At the DFT-PBEsol level, SrYAgSe3 (P21/m) shows a polycrystalline transverse sound velocity of 2.129 km/s and an elastic-constant Debye temperature T_D of 240.4 K.
According to DFT-PBEsol, SrPd2As2P2 (Immm) has a polycrystalline transverse sound velocity of 1.951 km/s and an elastic-constant Debye temperature T_D of 238.6 K.
According to SevenNet-l3i5 (machine-learned potential), Ni2Fe2CoPd2 (Pm) has a polycrystalline transverse sound velocity of 2.433 km/s and an elastic-constant Debye temperature T_D of 352.6 K.
According to MACE-MPA-0 (machine-learned potential), Ca3MgB16 (Pm) has a polycrystalline transverse sound velocity of 6.010 km/s and an elastic-constant Debye temperature T_D of 934.9 K.